According to B2GP-PLYP-D3(BJ)//ωB97X-D3(BJ), the gas-phase ion-pair formation e⁻ + MoO2H(iPr-amd) → Mo(O)H(iPr-amd)⁺ + O⁻ + e⁻ (iPr-amd: N,N'-diisopropylacetamidinato) (remark: not checked against measurements) has a thermochemical threshold energy at 0 K of 11.58 eV. According to r2SCAN+rVV10, a stepped Cu(100) surface with a single Nb adatom at a close-packed step (remark: the adatom is metastable, as it's lower once it enters or rearranges the surface; functionals disagree on its spin) has an energy at the step's foot relative to the terrace of -0.772 eV. According to DFT (r2SCAN), an unsupported 0.65-nm-thick nanosheet with (111) faces, made of Al<sub>2</sub>Sc (No. 227) (5-atomic-layer slab, both surfaces Al-terminated, unrelaxed spacing of 1.64 Å to the subsurface Sc layer, T = 300 K, transport along [10-1]) (remark: not checked against measurements; very sensitive to the Fermi level) has a ballistic conductance per width (Fermi level shifted by -0.2 eV) of 5.83 G₀/nm, a ballistic conductance per width (Fermi level shifted by -0.1 eV) of 5.80 G₀/nm, a ballistic conductance per width (Fermi level shifted by +0.1 eV) of 2.66 G₀/nm and a ballistic conductance per width (Fermi level shifted by +0.2 eV) of 2.83 G₀/nm. According to DFT (r2SCAN), Pd diffusing by the vacancy mechanism in NbB<sub>2</sub> (No. 191) (substitutional on the Nb site, paired with V_Nb) has a Bader charge of Pd (in the lowest state) of -0.05 e, a magnetic moment of Pd (in the lowest state) of 0 μB, a relaxation volume (in the lowest state) of -2.1 Å³ and a shortest Pd-B distance (in the lowest state) of 2.14 Å. At the r2SCAN+rVV10 level, the reaction PH2* → PH* + H* (decomposition of an adsorbed fragment; the group's H moves to a surface C atom that is bonded to its site) at two bonded surface atoms (C-PH2 and bare C) on otherwise H-terminated C(110) diamond surface (simulation box cross-sectional area: 1.07 nm2) shows a H-C distance at the transition state (a bond that the reaction forms) of 1.54 Å, a P-H distance at the transition state (a bond that the reaction breaks) of 1.65 Å and a lower bound on the transition state's imaginary frequency of 1573 cm-1. At the LAK on r2SCAN geometries level, InSb:C (F-43m, N_C = 4.5×10²⁰ cm⁻³, 3.12% of In sites) (ordered doping with neutral centers, lattice parameters constrained to undoped r2SCAN+rVV10 values, excluding spin-orbit coupling) (remark: not checked against measurements) shows a calculated band gap of the undoped host of 0.349 eV. At the DFT (r2SCAN) level, a Ga atom (bonded to 4 O; 3.04 Å from the defect) at an O vacancy (charge 0; the missing O was bonded to 3 In and 1 Ga; nearest metals In at 1.7 Å, Ga at 1.8 Å, In at 2.2 Å, In at 2.6 Å and Ga at 3.0 Å) in amorphous In-Ga oxide (In:Ga = 1:1) (remark: not checked against measurements; a learned potential made the glass; with the core hole its sign may differ) shows an initial-state Ga 1s binding-energy shift (relative to its element's mean in the defect-free film) of -0.01 eV and an initial-state Ga 1s binding-energy shift (relative to the same atom without the defect) of -0.04 eV. At the rev-vdW-DF2 level, the reaction Cu(hfac)* → Cu* + hfac* on Al/Cu-terminated θ-CuAl2(101) (hfac: hexafluoroacetylacetonate) (remark: the saddle has no imaginary mode on a rigid slab; the surface itself rearranges; the barrier may be far too high, as the path may not begin at the reactant's lowest pose) shows a Cu-O distance in the transition state (breaking bond) of 2.44 Å, a net Bader charge on the adsorbate in the transition state of -2.02 e and a zero-point correction to the forward barrier of 0.01 eV.